DFT results

According to B3LYP-D4/C-PCM, TS2 (Zr(OH)2F-OZr(OH)3 + HCl, Zr–O cleavage, ZrO2 cluster model, aq.) (3 further explicit waters, etchant at 1 mol/L, its parts already together, a path on which the metal first binds the new group; at this point: Zr-O breaks) has a Zr–O distance to the leaving group of 3.283 Å and an imag. freq. (abs. value) of 84 cm-1.
At the rev-vdW-DF2//r2SCAN+rVV10 level, the reaction AsH2C(CH3)3(g) → AsHC(CH3)3* + H* (dissociative adsorption; AsHC(CH3)3 goes to the Ga atom and H to the As atom) at a threefold atom at the trench's edge and the dimer atom that it bears (bare Ga and bare As) on clean GaAs(001) β2(2×4) (2.55 nm² surface cell) (remark: not checked against measurements) shows a ΔE_ads before reaction (negative if bound) of -0.94 eV and a reaction energy relative to the separated reactants of -0.70 eV.
According to DD-PBE0 on HSE06 geometries, silicon on the tin site (Si_Sn) in cassiterite (SnO2) (charge +1, spin 1/2, about C2v symmetry, nucleus: Sn with 6 O at 2.05 to 2.14 Å, 4.13 Å from the atom with the most spin, mean of 4 alike) has a spin density integrated over the atom's Voronoi cell of 0.000 electrons.
At the rev-vdW-DF2 level, O-for-B substitution in a suspended h-BN monolayer (remark: the same atoms are lower as another defect; depends on the cell's size; a lower bound, as the guest's own compounds aren't counted; not checked against measurements) shows an E_f (q = 0, B-rich, μ_O from O2 gas) of 7.44 eV and an E_f (q = 0, N-rich, μ_O from O2 gas) of 4.89 eV.
At the HSE06 on r2SCAN+rVV10 geometries level, Sc-Nb co-doped m-HfO2 (P21/c), 6.25 cat% Sc and 6.25 cat% Nb (stress-free, Hf28Sc2Nb2O64 SQS supercell, one configuration) (remark: not checked against measurements) shows a highest occupied state relative to that of the ferroelectric Pca2_1 phase (anion alignment) of 0.03 eV and a ΔEC relative to the polar Pca21 phase (aligned at the anions) of -0.07 eV.
At the PBEsol on rescaled r2SCAN geometries level, a free-standing wire, 0.81 nm across and running along [110], of ZrN (space group Fm-3m) (periodic Zr7N7 cell of 14 atoms, competing spin-polarized solution, site moments reaching 0.38 μ_B and adding up to 0.77 μ_B per cell) shows an E − E_ref per 14-atom cell (ref. = spin state with local moments up to 0.37 μB and a summed moment of 0.59 μB) of 0.001 eV.
According to PBEsol on HSE06 geometries, a germanium vacancy (V_Ge) in diamond-cubic Ge (at the measured lattice, charge -3, spin 1/2, about C1 symmetry, nucleus: Ge with 3 Ge at 2.49 to 2.53 Å, with the most spin) (remark: probably depends on the cell's size; sensitive to the k-mesh) has a spin density integrated over the atom's Voronoi cell of 0.119 electrons.
At the B2GP-PLYP-D3(BJ)//ωB97X-D3(BJ) level, the gas-phase dissociative electron attachment e⁻ + GaF3(SMe2) → GaF3⁻ + Me2S (remark: not checked against measurements) shows a 0 K thermochemical limit for the reaction of -0.43 eV.
According to rev-vdW-DF2, the reaction 19/6 NiAl(s) + NiCl2(g) → 5/6 Ni5Al3(s) + 1/3 [AlCl3]2(g) (remark: this method missed its lab check, putting depositions too far uphill) has an E_elec(products) − E_elec(reactants) of -3.48 eV, a reaction free energy at 200 °C with each gas at 1 bar of -2.82 eV, a reaction free energy at 300 °C with each gas at 1 bar of -2.69 eV and a reaction free energy at 400 °C with each gas at 1 bar of -2.56 eV.
According to DFT (LDA), wurtzite AlN with In on 33.3% of the cation sites ((0001) film at -2% biaxial strain, one quasi-random Al32In16N48 cell) (remark: the same calculation in r2SCAN+rVV10 missed its lab check) has a thickness-extensional coupling factor squared, k_t² of 3.1 %.
According to HISS, oxygen vacancy near the a-SiO2/a-InGaZnO4 interface (3.1 Å into the amorphous InGaZnO4 from interface 2, total charge 0, reaction: the O vacancy + H2 → 2 H on its cations) (remark: one path at one site in one model; an end point may not be fully relaxed; the path dips below its start; the reactants have a lower arrangement; not checked against measurements) has an initial-state energy relative to the isolated neutral site and gas-phase H2 of 1.27 eV.
According to DFT-r2SCAN, an O atom (bonded to 3 In and 1 Zn; 3.03 Å from the defect) at an O vacancy (charge +2; the missing O was bonded to 2 In and 2 Zn; nearest metals In at 2.0 Å, Zn at 2.4 Å, In at 2.7 Å, Zn at 2.8 Å and In at 3.4 Å) in a-In–Ga–Zn–O with cation ratio In:Ga:Zn = 4:1:1 (remark: such values missed their lab check; a learned potential made the glass; includes a lasting rearrangement of the glass) has an oxygen-17 quadrupolar coupling C_Q of 1.74 MHz and a η (EFG) of 0.72.
According to rev-vdW-DF2, SiHN(C(CH3)(NCH3))(CH3) adsorbed on Si-terminated MnP-type RhSi(011) (axes b < a < c) (remark: this method missed its lab check) has an E_f (vs. CH4(g), NH3(g), SiH4(g), H2(g)) of 1.62 eV.
According to CCSD(T) with measured sublimation enthalpies, the reaction Rh(acac)(CO)2(g) + 6 HCOOH(g) → Rh(s) + 13 CO(g) + 13/2 H2(g) + 3 H2O(g) (acac: acetylacetonate) has a heat of reaction at 298 K (ΔH) of 7.44 eV.
According to HSE06 on r2SCAN geometries, a Zn atom (bonded to 3 O; to 4 O without the defect; 3.24 Å from the defect) at interstitial H (charge -1; as a hydroxyl; nearest metals Zn at 2.3 Å, Zn at 2.4 Å, In at 2.7 Å, In at 2.7 Å and In at 3.1 Å) in amorphous In-Ga-Zn oxide (In:Ga:Zn = 5:1:6) (remark: such values missed their lab check; a learned potential made the glass; metals trap two of the electrons, and in HSE06 such forms are almost never as stable as charge +1; includes a lasting rearrangement of the glass) has a C_Q(⁶⁷Zn) of 19.4 MHz.
According to r2SCAN-D4//ωB97X-D3(BJ), the gas-phase dissociation Mo(MeCp)(CO)2 → Mo(MeCp)(CO) + CO (remark: not checked against measurements; a ground state's spin is unsure) has a 0 K bond dissociation energy of 2.38 eV.